DFT results

crystal  system  method  remark  ⟨dNN⟩ around Cd [Å]  Cd off-center displacement [Å]  average nearest-neighbor distance of the replaced atom in the undoped crystal [Å]
GaP:Cd (F-43m, N_Cd = 7.7×10²⁰ cm⁻³, 3.12% of Ga sites)  ordered array of charge-neutral dopants, undoped r2SCAN cell parameters, dopant point group -43m  r2SCAN meta-GGA  not checked against measurements  2.489  0.00  2.361